Computed values

Within r2SCAN ΔSCF on r2SCAN+rVV10 geometries, an N atom (in a molecule with no bond to the surface; bonded to H and 2 C) of intact adsorbed pyrrole on OH-terminated amorphous HfO2 (6.7 OH nm⁻²) (coverage 0.84 × 10¹⁴ cm⁻²) (remark: not checked against measurements; one small patch, and a learned potential made the glass) is found to have a core-level N 1s binding-energy shift (relative to N bonded to H and 2 C in gaseous pyrrole) of -0.94 eV, an initial-state part of the N 1s shift (relative to N bonded to H and 2 C in gaseous pyrrole) of 0.32 eV and a final-state (screening) part of the N 1s shift (relative to N bonded to H and 2 C in gaseous pyrrole) of -1.26 eV.